Calculated properties

HSE06//r2SCAN+rVV10 predicts that the removal of one surface atom as Ge(g) on Ge(111), with one H on each top Ge atom, after adsorbing 21.7 O per nm² (1.25 nm² cell) (remark: not checked against measurements; a rebuilt layer, which a real surface needn't reach; an upper bound) has an energy cost of removal at the easiest site found, with any ligands abstracted from the surface of 5.21 eV.